First-principles data

Crystal, Space group, Functional, States at the Fermi level [per eV per atom]
Ba₂Rh₃PdSn₄, P4̄m2, DFT (r2SCAN), 0.71